MACE-MPA-0 (machine-learned potential) gives Zr₂SiN₃ (space group P3̄m1, trigonal) (remark: without LO-TO splitting) an ω_max(Γ) of 572 cm^-1. DFT-PBEsol gives delta-tungsten mononitride (space group P6̄m2, hexagonal) a near-Fermi-level density of states (DOS, window half-width ≈ 0.2 eV) of 0.492 states/eV per atom, an average vF of 7.331 10⁵ m/s, an orientationally averaged unscreened plasma frequency of 8.506 eV, an ωp (basal plane) of 8.274 eV, an unscreened plasma frequency along c of 8.953 eV and a product of resistivity and electron mean free path, averaged over directions of 5.212 10⁻¹⁶ Ω m². DFT (r2SCAN) gives NiCo₅Pd₂ (space group P3m1, trigonal) (biaxially strained by -1.5% in the (0001) plane) a near-Fermi-level density of states (DOS, window half-width ≈ 0.2 eV) of 0.766 states/eV per atom, a spin polarization near EF of -60.65 % and a maximum local spin moment of 2.003 μB. vdW-DF-C09 gives Ag4PdCuSn2 (space group Pm) a near-Fermi-level density of states (DOS, window half-width ≈ 0.2 eV) of 0.296 states/eV per atom. LAK gives InGa3Al4N8 (space group Pm) a calculated Eg^dir of 3.061 eV. DFT-PBEsol gives MnP₂O₇ (space group P6₃/m, hexagonal) (without spin polarization) a volume per atom of 12.5 Å³ per atom. DFT-PBE predicts that NbMnP (space group Pnma, orthorhombic) has an E_form of -0.86 eV per atom. PBE+U gives BaV₆O₁₆ (space group Amm2, orthorhombic) a unit-cell edge length a of 3.651 Å, a b-axis length of 10.05 Å and a length of lattice vector c of 14.92 Å.